Simulation summary

Formula	Symmetry	System	Functional	Remark	Result
CeCoSb2(1 0 1)	P4/nmm, tetragonal	d_slab = 7.8 Å	LDA	-	mean density of states in a window of roughly ±0.2 eV centred on EF 1.781 states/eV per atom; near-EF spin polarization 22.34 %; maximum atom-resolved spin moment 0.702 μ_B
ZrAuAl2	Cmcm, orthorhombic	-	rMS-RPBEl	-	mean density of states in a window of roughly ±0.2 eV centred on EF 0.603 states/eV per atom
NbRh(1 0 1)	P4/mmm, tetragonal	d_slab = 4.6 Å	r²SCAN	doubtful: the cells may differ in a second way, such as a distortion that only some of them made, so their differences needn't come from the stated change	mean density of states in a window of roughly ±0.2 eV centred on EF 1.188 states/eV per atom
α-tungsten monoboride(1 0 0)	-	d_slab = 4.7 Å	r²SCAN	-	mean density of states in a window of roughly ±0.2 eV centred on EF 0.517 states/eV per atom